We ran DFT-r2SCAN on tetragonal RbLiS [P4/nmm, No. 129] and found that its Rb RMS displacement per axis at 298 K is 0.135 Å, its Li RMS displacement per axis at 298 K is 0.138 Å and its S RMS displacement per axis at 298 K is 0.113 Å.

We ran DFT-r2SCAN on B-V2O5 and found that its V RMS displacement per axis at 298 K is 0.063 Å and its O RMS displacement per axis at 298 K is 0.078 Å.

We ran DFT-r2SCAN on BaIrIn4 [Pmma] and found that its Ba RMS displacement per axis at 298 K is 0.106 Å, its Ir RMS displacement per axis at 298 K is 0.083 Å and its In RMS displacement per axis at 298 K is 0.103 Å.

We ran DFT-r2SCAN on orthorhombic Sr2Bi2O5 [Pnma, No. 62] and found that its Sr RMS displacement per axis at 298 K is 0.092 Å, its Bi RMS displacement per axis at 298 K is 0.092 Å and its O RMS displacement per axis at 298 K is 0.113 Å.

We ran DFT-r2SCAN on cubic ordered Cu3Ta0.5Nb0.5Se4 [F-43m, No. 216] and found that its Cu RMS displacement per axis at 298 K is 0.120 Å, its Ta RMS displacement per axis at 298 K is 0.081 Å, its Nb RMS displacement per axis at 298 K is 0.081 Å and its Se RMS displacement per axis at 298 K is 0.101 Å.

We ran r2SCAN+U on trigonal NiSbAsO6 [P-31c, No. 163] and found that its Ni RMS displacement per axis at 298 K is 0.070 Å, its Sb RMS displacement per axis at 298 K is 0.057 Å, its As RMS displacement per axis at 298 K is 0.055 Å and its O RMS displacement per axis at 298 K is 0.069 Å.

When cubic Ba2TmRuO6 [Fm-3m, No. 225] is calculated with DFT-r2SCAN, the Ba RMS displacement per axis at 298 K is 0.080 Å, the Tm RMS displacement per axis at 298 K is 0.056 Å, the Ru RMS displacement per axis at 298 K is 0.050 Å and the O RMS displacement per axis at 298 K is 0.087 Å.

We ran r2SCAN+rVV10 on orthorhombic BaGd2Te4 [Pnma, No. 62] and found that its Ba RMS displacement per axis at 298 K is 0.112 Å, its Gd RMS displacement per axis at 298 K is 0.104 Å and its Te RMS displacement per axis at 298 K is 0.106 Å.

When MgCu2-type BaPd2 is calculated with DFT-r2SCAN, the Ba RMS displacement per axis at 298 K is 0.109 Å and the Pd RMS displacement per axis at 298 K is 0.098 Å.

We ran r2SCAN+U on triclinic Ca2Mo3O8 [P-1, No. 2] and found that its Ca RMS displacement per axis at 298 K is 0.082 Å, its Mo RMS displacement per axis at 298 K is 0.069 Å and its O RMS displacement per axis at 298 K is 0.084 Å.

When MoPt2-type WPt2 is calculated with DFT-r2SCAN, the W RMS displacement per axis at 298 K is 0.054 Å and the Pt RMS displacement per axis at 298 K is 0.054 Å.

We ran r2SCAN+rVV10 on orthorhombic SrCaMgP2 [Cmc21, No. 36] and found that its Sr RMS displacement per axis at 298 K is 0.107 Å, its Ca RMS displacement per axis at 298 K is 0.096 Å, its Mg RMS displacement per axis at 298 K is 0.096 Å and its P RMS displacement per axis at 298 K is 0.092 Å.

When LiEuO2 [Pnma] is calculated with DFT-r2SCAN, the Li RMS displacement per axis at 298 K is 0.129 Å, the Eu RMS displacement per axis at 298 K is 0.075 Å and the O RMS displacement per axis at 298 K is 0.091 Å.

When orthorhombic K2LaCl5 [Pnma, No. 62] is calculated with r2SCAN+rVV10, the K RMS displacement per axis at 298 K is 0.153 Å, the La RMS displacement per axis at 298 K is 0.115 Å and the Cl RMS displacement per axis at 298 K is 0.142 Å.

We ran r2SCAN+rVV10 on orthorhombic CdBeTe2 [Pna21, No. 33] and found that its Cd RMS displacement per axis at 298 K is 0.128 Å, its Be RMS displacement per axis at 298 K is 0.114 Å and its Te RMS displacement per axis at 298 K is 0.103 Å.

When full-Heusler Co2MnSi is calculated with DFT-r2SCAN, the Co RMS displacement per axis at 298 K is 0.057 Å, the Mn RMS displacement per axis at 298 K is 0.057 Å and the Si RMS displacement per axis at 298 K is 0.062 Å.

We ran r2SCAN+U on monoclinic CaLa2VO6 [P21/c, No. 14] and found that its Ca RMS displacement per axis at 298 K is 0.071 Å, its La RMS displacement per axis at 298 K is 0.078 Å, its V RMS displacement per axis at 298 K is 0.064 Å and its O RMS displacement per axis at 298 K is 0.090 Å.

When orthorhombic KCuZrS3 [Cmcm, No. 63] is calculated with DFT-r2SCAN, the K RMS displacement per axis at 298 K is 0.146 Å, the Cu RMS displacement per axis at 298 K is 0.112 Å, the Zr RMS displacement per axis at 298 K is 0.093 Å and the S RMS displacement per axis at 298 K is 0.091 Å.

We ran r2SCAN+rVV10 on pyrite-type MnTe2 [Pa-3] and found that its Mn RMS displacement per axis at 298 K is 0.115 Å and its Te RMS displacement per axis at 298 K is 0.099 Å.

When monoclinic Cu2HfTe2Se [C2/m, No. 12] is calculated with DFT-r2SCAN, the Cu RMS displacement per axis at 298 K is 0.115 Å, the Hf RMS displacement per axis at 298 K is 0.088 Å, the Te RMS displacement per axis at 298 K is 0.093 Å and the Se RMS displacement per axis at 298 K is 0.095 Å.

When KFeCl3 [Pnma] is calculated with r2SCAN+U, the K RMS displacement per axis at 298 K is 0.152 Å, the Fe RMS displacement per axis at 298 K is 0.121 Å and the Cl RMS displacement per axis at 298 K is 0.128 Å.

We ran DFT-r2SCAN on triclinic CaMgP2O7 [P-1, No. 2] and found that its Ca RMS displacement per axis at 298 K is 0.103 Å, its Mg RMS displacement per axis at 298 K is 0.081 Å, its P RMS displacement per axis at 298 K is 0.068 Å and its O RMS displacement per axis at 298 K is 0.091 Å.

We ran r2SCAN+U on triclinic CaVP2O7 [P-1, No. 2] and found that its Ca RMS displacement per axis at 298 K is 0.099 Å, its V RMS displacement per axis at 298 K is 0.071 Å, its P RMS displacement per axis at 298 K is 0.069 Å and its O RMS displacement per axis at 298 K is 0.091 Å.

When tetragonal BaZn2Al2 [I4/mmm, No. 139] is calculated with DFT-r2SCAN, the Ba RMS displacement per axis at 298 K is 0.092 Å, the Zn RMS displacement per axis at 298 K is 0.110 Å and the Al RMS displacement per axis at 298 K is 0.108 Å.